A surface Ag atom (bonded to 9 Ag, and to O of the adsorbate; level with the adsorbate-free surface's top heavy atom) beside the adsorbed product of the step MoO2Cl2 → MoO2Cl* + Cl* on bare Ag(111) slab (coverage 0.87 per nm²) was studied in r²SCAN ΔSCF on r²SCAN+rVV10 geometries (remark: its lab check passed, but had no case like this; the product may have lower forms), where its binding energy of the Ag 3d5/2 photoemission line (zero at the Fermi level, calibrated using one measured line) equals 368.18 eV, its Ag 3d5/2 BE shift from the substrate signal equals -0.14 eV, its ΔBE_initial(Ag 3d5/2) vs. substrate peak equals -0.16 eV and its Ag 3d5/2 final-state shift vs. the substrate line equals 0.02 eV.